Simulation summary

1. 2H-WS2 (P63/mmc) with Nb on 3.12% of the W sites (5.7×10²⁰ cm⁻³), bulk layered crystal, periodic array of neutral dopants, at the undoped r2SCAN+rVV10 lattice, no spin-orbit coupling: r2SCAN on r2SCAN+rVV10 geometries (remark: the same calculation in HSE06 missed its lab check) computed change in the band gap (undoped host with as many holes in jellium) 0.007 eV, optical effective mass (undoped host with as many holes in jellium) 0.767 m_e, unscreened plasma energy (undoped host with as many holes in jellium) 1.02 eV
2. 2H-MoS2 (P63/mmc) with Re on 12.5% of the Mo sites (2.3×10²¹ cm⁻³), bulk layered crystal, periodic array of neutral dopants, at the undoped r2SCAN+rVV10 lattice, no spin-orbit coupling: r2SCAN on r2SCAN+rVV10 geometries (remark: the same calculation in HSE06 missed its lab check) computed change in the band gap (undoped host with as many electrons in jellium) -0.012 eV
3. 2H-stacked MoS2 (P63/mmc) in which arsenic substitutes for 2.08% of the sulfur atoms (impurity density 7.7×10²⁰ cm⁻³), bulk layered host at its undoped r2SCAN+rVV10 lattice constants, regularly spaced neutral dopants, without spin-orbit effects: HSE06 on r2SCAN+rVV10 geometries (remark: this method missed its lab check) computed change in the band gap (undoped host with as many holes in jellium) -0.056 eV, optical effective mass (undoped host with as many holes in jellium) 0.774 m_e, unscreened plasma energy (undoped host with as many holes in jellium) 1.17 eV
4. P-4m2 Si3Ge doped with 1.5×10²¹ cm⁻³ B (4.17% of the Si sites), ordered alloy, periodic array of neutral dopants, site beside 4 Si, at the undoped r2SCAN lattice, site symmetry -42m, no spin-orbit coupling: r2SCAN (remark: the same calculation in HSE06 missed its lab check; another form is close in energy, and other methods may prefer it) computed change in the band gap (undoped host with as many holes in jellium) 0.032 eV, optical effective mass (undoped host with as many holes in jellium) 0.376 m_e, unscreened plasma energy (undoped host with as many holes in jellium) 2.35 eV